First-principles data

| Formula | Symmetry | System | Functional | Remark | Surface formation energy [J m-2] |
|---|---|---|---|---|---|
| LiB2C2(0001) | R-3m | - | optB88-vdW | - | 0.26 |
| BaGd12Cu3O23F(01-1) | P1 | - | DFT (r2SCAN) | may be polar | 0.81 |
| Lu2SnO | Cmcm | (130) surface | DFT (r2SCAN) | - | 0.87 |
| TiAuAl(11-24) | P63/mmc | - | DFT (r2SCAN) | - | 1.61 |